Formula, Space group, Case, Method, Total magnetic moment per atom [μ_B/atom]
CuGeF4, C2/c, at 3 GPa, r²SCAN0, 0.17